First-principles data

According to r2SCAN, the lanthanum niobium oxide LaNb3O9 (C2/m, No. 12) has a hole effective mass at 6 degrees from the direction perpendicular to the ab plane of 1.9 m₀, an effective mass of holes in the b direction of 2.6 m₀ and a mh* (6° from a) of 3.0 m₀. According to r2SCAN, Mg4NiAu3 (P4/mmm) has a maximum ρλ over the transport axes of 13.6 ×10⁻¹⁶ Ω m². At the r2SCAN level, the Co-Ru compound CoRu7 (P-6m2, No. 187) shows a maximum local spin magnetic moment μ_spin within a sphere of 1.44 μB. At the r2SCAN level, the Ca-Al compound Ca2Al (Pnma, No. 62) shows a ΔHf of -0.18 eV per atom. According to r²SCAN+rVV10, the strontium hafnium antimonide SrHfSb2 (R-3m, No. 166) (remark: metallic, and in good metals electrons carry most of the heat) has a bulk modulus divided by modulus of rigidity of 1.69, a compressional wave velocity of 3.84 km s⁻¹, a vt of 2.21 km s⁻¹, a vm of 2.46 km s⁻¹, a Debye temperature of 236 K and a minimum lattice thermal conductivity of 0.48 W/mK. According to r2SCAN, the V-Pd-Pt compound VPd2Pt4 (C2/m, No. 12) has a ΔHf of -0.28 eV per atom. According to r²SCAN+rVV10, C26H24Cl6Ga2P2 (P-1) has a splitting of the top two valence bands of 0.00 eV. At the r2SCAN level, CsCl-type PdHf shows a K0 of 163 GPa. At the r2SCAN level, Ti3Mo2 (R-3m) shows a K0 of 159 GPa. According to r²SCAN+rVV10 shifted to the HSE06 gap, the rubidium gallium neptunium chloride Rb2GaNpCl6 (P-1, No. 2) has a refractive index at 589 nm at 27° to the c axis of 1.73, a refractive index at 589 nm at 64° to the c axis of 1.75 and a refractive index at 589 nm for light polarized at 20° to a of 1.77. At the r2SCAN level, Ba5Si2Sb (I4/mcm, No. 140) shows an electron population outside the atomic regions per formula unit of 0.19. At the r2SCAN level, the manganese scandium hafnium nitride MnSc3Hf3N8 (R-3m, No. 166) (remark: metallic, and in good metals electrons carry most of the heat) shows a bulk modulus divided by modulus of rigidity of 1.36, a compressional wave velocity of 7.50 km s⁻¹, a vt of 4.57 km s⁻¹, a vm of 5.05 km s⁻¹, a Debye temperature of 662 K and a minimum lattice thermal conductivity of 1.8 W/mK. According to r2SCAN, the Zr-Ti-In-Al compound ZrTiInAl (P4mm, No. 99) has an average imaginary part of the interband relative permittivity (800–2500 nm) of 31. According to r2SCAN, Na2S2O7 (P-1, No. 2) has a S 3p electron count per atom (filled states) of 1.3, a band center ε_3p − E_VBM of occupied S states of -6.23 eV, an O 2p electron count per atom (filled states) of 4.9 and a band center ε_2p − E_VBM of occupied O states of -2.82 eV. At the r²SCAN+rVV10 shifted to the HSE06 gap level, the sodium magnesium scandium chloride NaMgScCl6 (P-31c, No. 163) shows a static refractive index n(0) of 1.73, an electronic contribution to the dielectric constant of 3.01, an index of refraction at 589 nm of 1.76, a birefringence Δn at long wavelengths of 0.019, a birefringence Δn at 589 nm of 0.021 and an Abbe number of 37. At the r²SCAN+U level, CoGeF6 (R-3, No. 148) shows a slope of Eg versus pressure of -3.7 meV/GPa, a theoretical dE_g/d ln V of 0.12 eV, a theoretical dE_g^dir/d ln V of 0.33 eV, a logarithmic volume derivative of the magnetic moment of -0.01 and a bulk modulus of 31.4 GPa. At the r2SCAN level, recoil-free γ-ray resonance absorption by tin-119 in titanium copper tin nitride Ti4CuSnN2 (P-6m2, No. 187) shows an isomeric shift of Sn referred to CaSnO3 or SnO2 of 1.95 mm/s, a Mössbauer quadrupole splitting of tin of 2.26 mm/s, a Vzz at the Sn nucleus of -27.3 ×10²¹ V/m² and an EFG asymmetry parameter η at the Sn site of 0.00. According to r²SCAN+U, Ba2YbWO6 (P-1) has an ytterbium site moment of 0.58 μB and a tungsten site moment of -0.29 μB. According to r2SCAN, the iron neptunium nitride FeNp2N3 (Immm, No. 71) has an imaginary part of the interband dielectric function at 0.5 eV of 30, an imaginary part of the interband dielectric function at 0.75 eV of 21, an imaginary part of the interband dielectric function at 1 eV of 19, an imaginary part of the interband dielectric function at 1.25 eV of 17, an imaginary part of the interband dielectric function at 1.5 eV of 16 and an imaginary part of the interband dielectric function at 2 eV of 8.5. According to r2SCAN, Ti4AuC2 (Cmcm) has an unscreened Drude plasma energy of 3.12 eV, a lowest bare plasma energy over all polarisations of 1.94 eV, a lowest plasmon energy ħω_pl of 15.20 eV, a solar absorptance αs (opaque) of 47 %, a daylight transmittance of a 10 nm film of 29 % and a spectral width of the hyperbolic regime of 0.00 eV. According to r²SCAN+rVV10, C28H28Cu2I2N6S2 (P-1) has a cell volume per atom of 10.9 Å^3/atom. At the r2SCAN level, the titanium aluminum nitride Ti3AlN (Cmcm, No. 63) shows a Ti 3d PDOS at EF (states/eV/Ti atom) of 0.81, an Al 3p PDOS at EF (states/eV/Al atom) of 0.16 and a N 2p PDOS at EF (states/eV/N atom) of 0.036. At the r2SCAN level, the Fe-Co compound Fe4Co (R-3m, No. 166) shows a cobalt site moment of 1.93 μB. At the r²SCAN+rVV10 level, Bi3La6AsTe2 (C2/m, No. 12) shows a Fermi-level density of states g(EF) in the presence of SOC of 0.39 per eV per atom. According to r2SCAN, the La-Ni-Zn compound LaNi4Zn (P-6m2, No. 187) has an imaginary part of the interband dielectric function at 0.5 eV of 61, an imaginary part of the interband dielectric function at 0.75 eV of 59, an imaginary part of the interband dielectric function at 1 eV of 48, an imaginary part of the interband dielectric function at 1.25 eV of 35, an imaginary part of the interband dielectric function at 1.5 eV of 34 and an imaginary part of the interband dielectric function at 2 eV of 21. At the r²SCAN+rVV10 level, C26H40O2 (P-1, No. 2) shows a bulk modulus divided by modulus of rigidity of 2.38, a compressional wave velocity of 4.25 km s⁻¹, a vt of 2.21 km s⁻¹, a vm of 2.47 km s⁻¹, a Debye temperature of 371 K and a minimum lattice thermal conductivity of 1.2 W/mK. At the r2SCAN level, the cesium gold fluoride Cs3AuF7 (P4/mbm, No. 127) shows a net magnetic moment μ of 0.09 μB/atom. According to r2SCAN, Mn2Ca2O2SeS (Cm, No. 8) has an average net Bader charge per Ca atom of 1.54 e, an average net Bader charge per Mn atom of 1.27 e, an average net Bader charge per O atom of -1.42 e, an average net Bader charge per Se atom of -1.36 e and an average net Bader charge per S atom of -1.42 e. At the r2SCAN level, Ta2Be3Al (P63/mmc) shows a ΔHf of -0.32 eV per atom. At the r²SCAN+rVV10 level, C14H18O6 (P-1, No. 2) shows a ΔHf of -0.40 eV per atom. At the r²SCAN+U level, the barium iron oxide Ba3FeO4 (R-3c, No. 167) shows an in-plane (ab) electron effective mass of 1.3 m₀ and a me* along c of 0.81 m₀. According to r²SCAN+rVV10, GaSbS3 (Pnma, No. 62) has an electron effective mass m* of 0.73 m₀.